First-principles data

When InAsTe [Pnma] is calculated with HSE06, the theoretical direct band gap is 0.72 eV.